Computed values

When the reaction O-SiHMe2* + H2O → O-SiMe2(OH)* + H2 (co-reactant's ligand exchange; following O-H* + SiH2Me2 → O-SiHMe2* + H2; the grafted Si is bonded to one O of the surface) on α-cristobalite SiO₂(101) slab with 4.9 single Si–OH groups per square nanometer of surface (1.63 nm² supercell) is calculated with r2SCAN+rVV10 (remark: not checked against measurements), the adsorption energy before reaction (negative if bound) is -0.71 eV, the reaction energy (from the separated reactants to the separated products) is -1.46 eV, the reaction energy (from the separated reactants to the adsorbed products, before desorption) is -1.52 eV and the desorption energy of the gaseous product is 0.07 eV.